{"formula": "Ru2Al3", "sg": "I4/mmm", "case": "P trapped at a vacancy of Ru, P coordination: 4 Ru + 5 Al, one Al shifted from Al site to Ru site, includes vacancy creation, reference states: gaseous P2 for P, pure element for removed Ru", "xc": "RPBE on rescaled r2SCAN geometries", "remark": "not checked against measurements", "solution energy (without zero-point energy) [eV]": 0.11, "solution energy (with zero-point energy from r2SCAN) [eV]": 0.15}
{"formula": "hydroxylated monoclinic HfO2(001), with 7.6 bridging OH per nm²", "case": "adsorbed product of the step O-H* + Ti(OiPr)4 → O-Ti(OiPr)3* + iPrOH, coverage 0.95 per nm²", "xc": "r2SCAN on r2SCAN+rVV10 geometries", "remark": "the product may have lower forms", "shift of the vacuum level by the adsorbate (relative to the adsorbate-free surface) [eV]": -0.74}
{"formula": "amorphous SiOCN with 11% H (modelled as Si40O40N18C10H14)", "case": "reaction Si-O + H2S → Si-SH + H-O of one molecule with one Si-O bond, at one 1.66 Å bond picked as typical, with the attacked Si bonded to 2 O, 1 N and 1 C, and the leaving O to 2 Si at an angle of 120° to the bond", "xc": "r2SCAN+rVV10", "remark": "the glass is a bond-switching model; the attacked bond doesn't fully break", "zero-point correction to the reaction energy (from the free gas and the empty glass) [eV]": 0.15}
{"formula": "OH-terminated amorphous SiO2 (4.1 OH nm⁻²)", "case": "band of the Si-O stretch of OH bonded to Si (mixed with the bend of OH bonded to Si; motion of the slab's own bonds; the higher in wavenumber of 2 such; one mode per cell) at the reacting site before the step O-H* + Si(nPr)(OMe)3 → O-Si(OMe)3* + C3H8, slab model with a cell area of 1.5 nm²", "xc": "r2SCAN+rVV10", "remark": "such values missed their lab check in r2SCAN+rVV10; one small patch, and a learned potential made the glass", "harmonic wavenumber [cm-1]": 1063}
{"formula": "aqueous redox couple [Cu(C6H5O3)(H2O)4]⁺/[Cu(C6H5O3)(H2O)], written as [Cu(C6H5O3)(H2O)4]⁺ + e⁻ ⇌ [Cu(C6H5O3)(H2O)] + 3 H2O", "case": "ligand, in any protonation state: maltolate", "xc": "PBE0-D3(BJ)/SMD//B3LYP-D4 with no outer waters and a literature proton hydration energy", "remark": "the same calculation in ωB97M-V/SMD missed its lab check; the method's mean absolute error on like measurements is 0.38 V", "standard reduction potential vs SHE [V]": 0.11}
{"formula": "amorphous oxide of In and Ga in the atomic ratio 1:1", "case": "O atom (bonded to 3 In and 1 Ga; 3.51 Å from the defect) at an O vacancy with one H 3.2 Å away (charge -1; as H on metal; the missing O was bonded to 3 In and 1 Ga; the metals nearest to the vacant site are Ga at 1.7 Å, In at 1.8 Å, In at 2.5 Å, Ga at 3.6 Å and Ga at 3.7 Å)", "xc": "DFT (r2SCAN)", "remark": "such values missed their lab check; a learned potential made the glass; metals trap two of the electrons, and in HSE06 such forms are almost never as stable as charge +1; the sign means little, as η is near 1", "quadrupole coupling C_Q of ¹⁷O [MHz]": 1.57, "field-gradient asymmetry η": 0.92}
{"formula": "quartz-type GeO2", "case": "Li substitutional on Ge", "xc": "DFT (r2SCAN)", "distance from the Li atom to its nearest neighbour, O (charge -3) [Å]": 1.94, "displacement of the Li atom from the lattice site (charge -3) [Å]": 0.28}
{"formula": "oxygen vacancy near the interface between Al2O3 and In-terminated InAs(001)", "case": "0.4 Å into the amorphous Al2O3 from interface 1, the upper cation-terminated (001) face of InAs against Al2O3, total charge +1, reaction: H in the O vacancy → the vacancy + H on a nearby anion", "xc": "r2SCAN + harmonic transition-state theory", "remark": "one path at one site in one model; an end point may not be fully relaxed; may include a change elsewhere in the stack; only H's modes are counted; no tunnelling; not checked against measurements", "kinetic isotope effect on the forward rate, hydrogen over deuterium (at 125 °C)": 1.5, "kinetic isotope effect on the forward rate, hydrogen over deuterium (at 400 °C)": 1.4, "kinetic isotope effect on the reverse rate, hydrogen over deuterium (at 125 °C)": 6.4, "kinetic isotope effect on the reverse rate, hydrogen over deuterium (at 400 °C)": 3.0}
{"formula": "bixbyite In2O3", "case": "complex of a Mo substitutional on In and a Ga substitutional on In, charge +1, spin 1, on the In site with 6 O at a mean 2.18 Å and the In site with 6 O at a mean 2.19 Å, about C1 symmetry, nucleus: In with 6 O at 2.13 to 2.26 Å, 3.38 Å from the atom with the most spin", "xc": "r2SCAN on HSE06 geometries", "remark": "the isotropic part lacks core polarization", "isotropic ¹¹⁵In hyperfine coupling a [MHz]": 138, "axial ¹¹⁵In hyperfine coupling b (A∥ = a + 2b) [MHz]": 2.15}
{"formula": "initially bare wurtzite ZnO(10-10), after adsorbing 8.9 H per nm²", "case": "reaction 1/2 H2(g) → H(surface), 1.34 nm² cell", "xc": "rev-vdW-DF2//r2SCAN+rVV10", "remark": "not checked against measurements", "mean reaction energy (from 6.0 per nm² up to this coverage) [eV]": -0.23}
{"formula": "amorphous InGaZnO4 (cooled at 3 K/ps)", "case": "O atom (bonded to 1 In and 2 Ga; 1.99 Å from the defect) at an O vacancy (charge +2; the missing O was bonded to 2 In and 1 Ga; nearest metals Ga at 2.3 Å, In at 2.5 Å, Zn at 2.6 Å, In at 2.9 Å and Zn at 3.2 Å)", "xc": "DFT (r2SCAN)", "remark": "such values missed their lab check; a learned potential made the glass; includes a lasting rearrangement of the glass", "quadrupole coupling C_Q of ¹⁷O [MHz]": 4.43, "field-gradient asymmetry η": 0.25}
{"formula": "amorphous oxide of In and Ga in the atomic ratio 1:5", "case": "Ga atom (bonded to 4 O; to 5 O without the defect; 3.75 Å from the defect) at interstitial H (charge -1; as a hydroxyl; nearest metals Ga at 2.2 Å, Ga at 2.3 Å, In at 2.7 Å, Ga at 3.3 Å and Ga at 3.6 Å)", "xc": "DFT (r2SCAN)", "remark": "not checked against measurements; a learned potential made the glass; the structure isn't a minimum in HSE06; it may ionize in a larger cell; metals trap two of the electrons, and in HSE06 such forms are almost never as stable as charge +1; without the cell's charged background, about 0.2 eV higher per unit of positive charge; with the core hole its sign may differ", "initial-state Ga 1s binding-energy shift (relative to its element's mean in the defect-free film) [eV]": 0.24, "initial-state Ga 1s binding-energy shift (relative to the same atom without the defect) [eV]": -0.14}
{"formula": "splitting of molecularly adsorbed I2 into 2 I adatoms on Si/Ti-terminated Ti5Si3(0001)", "xc": "harmonic transition-state theory on r2SCAN+rVV10//rev-vdW-DF2", "remark": "the same calculation in rev-vdW-DF2 missed its lab check on barriers; run without spin, with rev-vdW-DF2's change with spin added; the program warned about an electronic state; no saddle was found on the path; a reactant or product has no intact minimum", "log10 of the backward rate constant in s⁻¹ (300 °C, per site at unit coverages)": -18.1}
{"formula": "Si(110) surface with all other sites capped by H", "case": "band of the rock of CH3 bonded to Ga (mixed with the rock of CH3 bonded to Si; the highest in wavenumber of 3 such; one mode per cell) at the reacting site after the step Ga(CH3)3(g) → Ga(CH3)2* + CH3* (at two bonded surface atoms (bare Si and bare Si)), slab model with a cell area of 1.3 nm²", "xc": "r2SCAN+rVV10", "remark": "the product may have lower forms", "share of the named motion in the band [%]": 53}
{"formula": "an extra Ni atom in amorphous La2O3", "case": "charge +2, mean over cells' lowest sites", "xc": "DFT (r2SCAN)", "remark": "this method missed its lab check; a learned potential made the glass", "distance from Ni to its nearest atom [Å]": 1.89}
{"formula": "GaP", "case": "complex of H in an interstitial position and an O substitutional on P, charge +1, spin 1/2, about Cs symmetry, nucleus: O with 1 H at 0.99 Å and 2 Ga at 2.03 to 2.04 Å, part of the defect, 3.17 Å from the atom with the most spin", "xc": "hybrid DFT (HSE06)", "remark": "this charge is never the stable one", "net p spin on the atom (in its PAW sphere) [electrons]": 0.050}